Simulation summary

Compound; Symmetry; observed; Functional; Result
KBaTa2O6; Fm-3m; -; r²SCAN; cell volume per atom 13.2 Å3/atom
SnSr2Te3; Immm, No. 71; -; r²SCAN; "D_calc 5.17 g cm⁻³; energy above the convex hull of competing phases 36 meV/atom; cohesion energy 3.69 eV/atom"
LiSr2CuP2; Pmmn; -; r²SCAN; E_form -1.04 eV/atom
WO3; Fd-3m, No. 227; WO3 (phase not stated): band gap = 2.6 eV (direct); HSE; calculated band-gap energy 3.92 eV
Cu2Na4OTe2; I4/mmm, No. 139; -; HSE; calculated band-gap energy 0.70 eV
In2Ca3N4; Pnnm, No. 58; -; a learned potential, harmonic, on a structure that the potential relaxed and DFT didn't; "wavenumber of the lowest-lying q = 0 optical phonon computed with an ML potential (negative for an unstable mode) 61 1/cm; MLIP highest zone-center phonon frequency without the non-analytical correction 565 1/cm; lowest vibrational wavenumber among modes that double the unit cell (machine-learned force field, negative when imaginary) 21 1/cm; imaginary soft-mode frequency from an ML potential (most negative value, 0 if none) 0 1/cm; maximum phonon frequency (machine-learning potential) 627 1/cm; first moment of the normalised phonon DOS from a machine-learned potential 290 1/cm"
AlNaK4S4; I222, No. 23; -; a calculation of effective masses (r2SCAN on HSE06's structure, without spin-orbit coupling); depth of the highest opposite-spin valence state below the valence band maximum 0.00 eV
SnOHCl; C2/m, No. 12; -; BSE on r2SCAN; "linear dichroism in O K-edge XAS 3.467 Mb; redshift of the first oxygen K-edge peak from the conduction band onset by the Bethe-Salpeter equation 0.0 eV"